When In2Al2PSb3 [P3m1] is calculated with PET-MAD-S 1.6 (machine-learned potential), the elastic constant C44 is 19.57 GPa, the Poisson's ratio from the Hill-averaged bulk and shear moduli is 0.292, the Vickers hardness HV from an empirical formula is 3.716 GPa, the longitudinal wave speed cL in a polycrystal is 4.203 km/s, the vt (polycrystal) is 2.277 km/s and the elastic Debye temperature θD is 244.2 K.
When GaInS2 [R-3m, rhombohedral] is calculated with optB88-vdW, the elastic constant C44 is 19.16 GPa, the Poisson's ratio from the Hill-averaged bulk and shear moduli is 0.336, the longitudinal wave speed cL in a polycrystal is 4.109 km/s, the vt (polycrystal) is 2.042 km/s and the elastic Debye temperature θD is 245.1 K.
We ran MACE-MPA-0 (machine-learned potential) on InGa3Al4Sb8 [R3m, rhombohedral] and found that its elastic constant C44 is 20.54 GPa, its Poisson's ratio from the Hill-averaged bulk and shear moduli is 0.292, its Vickers hardness HV from an empirical formula is 3.601 GPa, its longitudinal wave speed cL in a polycrystal is 4.122 km/s, its vt (polycrystal) is 2.236 km/s and its elastic Debye temperature θD is 237.5 K.
When AuCu4 [I4/m] is calculated with EAM (force field), the elastic constant C44 is 41.51 GPa, the Poisson's ratio from the Hill-averaged bulk and shear moduli is 0.413, the longitudinal wave speed cL in a polycrystal is 3.329 km/s, the vt (polycrystal) is 1.282 km/s and the elastic Debye temperature θD is 184.5 K.
When HfZrV2Ge2 [I4mm, tetragonal] is calculated with MACE-MPA-0 (machine-learned potential), the elastic constant C44 is 78.60 GPa and the Poisson's ratio from the Hill-averaged bulk and shear moduli is 0.287.
When Nb2PdNiZn2In2 [P-4m2, tetragonal] is calculated with MACE-MPA-0 (machine-learned potential) (remark: doubtful: it relaxed to a cell whose proportions differ from the given one's by over 8%), the elastic constant C44 is 43.75 GPa, the Poisson's ratio from the Hill-averaged bulk and shear moduli is 0.351, the longitudinal wave speed cL in a polycrystal is 4.366 km/s, the vt (polycrystal) is 2.091 km/s and the elastic Debye temperature θD is 273.9 K.
We ran PET-OMat-S (machine-learned potential) on Mg4RhNi [I422, tetragonal] and found that its elastic constant C44 is 29.13 GPa, its Poisson's ratio from the Hill-averaged bulk and shear moduli is 0.298, its longitudinal wave speed cL in a polycrystal is 4.979 km/s, its vt (polycrystal) is 2.672 km/s and its elastic Debye temperature θD is 339.1 K.
We ran PET-OMAD-S (machine-learned potential) on MoRuAg [I4mm] and found that its elastic constant C44 is 87.85 GPa, its Poisson's ratio from the Hill-averaged bulk and shear moduli is 0.345, its longitudinal wave speed cL in a polycrystal is 4.583 km/s, its vt (polycrystal) is 2.232 km/s and its elastic Debye temperature θD is 300.2 K.
When SrNiCuZn [R3m, rhombohedral] is calculated with MACE-MPA-0 (machine-learned potential), the elastic constant C44 is 13.24 GPa, the Poisson's ratio from the Hill-averaged bulk and shear moduli is 0.272, the longitudinal wave speed cL in a polycrystal is 3.833 km/s, the vt (polycrystal) is 2.146 km/s and the elastic Debye temperature θD is 258.4 K.
We ran GGA-PBEsol on CaCuAs [P6_3/mmc, hexagonal] and found that its elastic constant C44 is 39.28 GPa, its Poisson's ratio from the Hill-averaged bulk and shear moduli is 0.224, its longitudinal wave speed cL in a polycrystal is 5.133 km/s, its vt (polycrystal) is 3.062 km/s and its elastic Debye temperature θD is 375.6 K.
When In3Al4P4As3 [R3m, rhombohedral] is calculated with PET-OMat-S (machine-learned potential), the elastic constant C44 is 31.48 GPa, the Poisson's ratio from the Hill-averaged bulk and shear moduli is 0.268, the Vickers hardness HV from an empirical formula is 5.369 GPa, the longitudinal wave speed cL in a polycrystal is 5.359 km/s, the vt (polycrystal) is 3.016 km/s and the elastic Debye temperature θD is 344.9 K.
When SrSnSeO6 [P312] is calculated with SevenNet-0+D3(BJ) (machine-learned potential), the elastic constant C44 is 39.63 GPa, the Poisson's ratio from the Hill-averaged bulk and shear moduli is 0.309, the longitudinal wave speed cL in a polycrystal is 5.523 km/s, the vt (polycrystal) is 2.905 km/s and the elastic Debye temperature θD is 401.9 K.
When LaSeF [R-3m, rhombohedral] is calculated with PET-MAD-S 1.6 (machine-learned potential), the elastic constant C44 is 13.21 GPa, the Poisson's ratio from the Hill-averaged bulk and shear moduli is 0.280, the longitudinal wave speed cL in a polycrystal is 3.811 km/s, the vt (polycrystal) is 2.107 km/s and the elastic Debye temperature θD is 238.5 K.
When Zr2CuSn [P4/mmm, tetragonal] is calculated with SevenNet-l3i5 (machine-learned potential), the elastic constant C44 is 62.90 GPa, the Poisson's ratio from the Hill-averaged bulk and shear moduli is 0.352, the longitudinal wave speed cL in a polycrystal is 4.459 km/s, the vt (polycrystal) is 2.128 km/s and the elastic Debye temperature θD is 263.1 K.
When TiNi2Si [Fm-3m, cubic] is calculated with HSE, the elastic constant C44 is 95.31 GPa and the Poisson's ratio from the Hill-averaged bulk and shear moduli is 0.388.
When ZrPtZn [P-62m, hexagonal] is calculated with SevenNet-0 (machine-learned potential), the elastic constant C44 is 23.08 GPa, the Poisson's ratio from the Hill-averaged bulk and shear moduli is 0.447, the longitudinal wave speed cL in a polycrystal is 3.795 km/s, the vt (polycrystal) is 1.174 km/s and the elastic Debye temperature θD is 152.7 K.